DFT results

At the PBEsol+DMFT at 600 K, paramagnetic level, Na2CrCl4 (P2_1/c) shows a max. local √⟨m_z²⟩ (DMFT) of 4.01 μB, a maximum persistent local magnetic moment along one axis in the paramagnetic state (DMFT) of 4.0 μB and a calculated energy gap of the paramagnetic state from dynamical mean-field theory of 2.2 eV.